Calculated properties

compound, space group, case, functional, result
Nb2ReSe4Te2, P3m1, -, vdW-DF, calculated Eg 0.0 eV
SnGeSe2, C2/m, +1% uniaxial strain along [0001], PET-MAD-S 1.6 (machine-learned potential), mean atomic volume 25 A^3/atom